DFT results

Within PBEsol on HSE06 geometries, a nearest-neighbor C(O)–Y(Hf) pair in ordered Hf₀.₅Zr₀.₅O₂ [Pc, no. 7] (polar orthorhombic phase, Hf and Zr in alternate (001) planes, charge 0, spin 1/2, on the O site with 2 Hf and 2 Zr at a mean 2.19 Å, about C1 symmetry, nucleus: Zr with 7 O at 1.99 to 2.28 Å, 4.54 Å from the atom with the most spin) (remark: this charge is never the stable one; the isotropic part is numerically unsure by about 3 MHz; the isotropic part lacks core polarization) is found to have a ⁹¹Zr Fermi contact term A_iso of -5.95 MHz.

A nearest-neighbor Ge(Zr)–Sc(Zr) pair in monoclinic zirconium dioxide [P2₁/c, no. 14] (charge 0, spin 1/2, about C1 symmetry, nucleus: Zr with 7 O at 2.04 to 2.29 Å, 6.73 Å from the atom with the most spin) was studied in r2SCAN on HSE06 geometries (remark: a lower, rearranged state exists; the isotropic part is numerically unsure by about 3 MHz; the isotropic part lacks core polarization; in a test radical the isotropic part was over 25% off the all-electron value), where its ⁹¹Zr Fermi contact term A_iso equals -1.36 MHz.